Hf3CdB4 (P-6m2), (0001) surface
functional: r2SCAN
specific surface energy: 1.51 J/m2

monoclinic Cu3O4 (100) (P2_1/c, No. 14)
functional: r2SCAN
specific surface energy: 0.90 J/m2